First-principles data

ωB97X-D3(BJ) run on gaseous SiH3(OSiMe3)⁺, doublet, cation of: (trimethylsiloxy)silane finished: Hirshfeld atomic charge of central Si = 0.47 e, Hirshfeld charge q per single-atom H ligand on the central Si = -0.06 e, Hirshfeld charge on the trimethylsiloxo ligand = 0.69 e, Hirshfeld spin population on the central Si atom = 0.01, integrated spin density per monoatomic H ligand of the central Si (Hirshfeld partitioning) = 0, Hirshfeld spin population on the trimethylsiloxo ligand = 0.99
ωB97X-D3(BJ) run on gaseous SiH2(SiMe3), name: dihydrido(trimethylsilyl)silicon finished: Hirshfeld atomic charge of central Si = 0.09 e, Hirshfeld charge q per single-atom H ligand on the central Si = -0.08 e, Hirshfeld charge on the trimethylsilyl ligand = 0.06 e, Hirshfeld spin population on the central Si atom = 0.81, integrated spin density per monoatomic H ligand of the central Si (Hirshfeld partitioning) = 0.04, Hirshfeld spin population on the trimethylsilyl ligand = 0.12
ωB97X-D3(BJ) run on gaseous SiH3(NSi2H6)⁻, doublet, anion of: trisilylamine (TSA) (remark: the ion is at best metastable) finished: Hirshfeld atomic charge of central Si = -0.01 e, Hirshfeld charge q per single-atom H ligand on the central Si = -0.14 e, Hirshfeld charge on the disilylamido ligand = -0.57 e, Hirshfeld spin population on the central Si atom = 0.60, lowest Hirshfeld atomic spin population of any monatomic H ligand on the central Si = 0.01, highest net Hirshfeld spin carried by any one H atom bonded only to the central Si = 0.12
ωB97X-D3(BJ) run on gaseous Si(NHSiMe3)⁻, triplet, anion of: (trimethylsilylamido)silicon (remark: a ground state's spin is unsure) finished: Hirshfeld atomic charge of central Si = -0.56 e, Hirshfeld charge on the trimethylsilylamido ligand = -0.44 e, Hirshfeld spin population on the central Si atom = 1.7, Hirshfeld spin population on the trimethylsilylamido ligand = 0.30
ωB97X-D3(BJ) run on gaseous SiH2(SiMe3)⁺, singlet, cation of: dihydrido(trimethylsilyl)silicon finished: Hirshfeld atomic charge of central Si = 0.61 e, Hirshfeld charge q per single-atom H ligand on the central Si = -0.01 e, Hirshfeld charge on the trimethylsilyl ligand = 0.41 e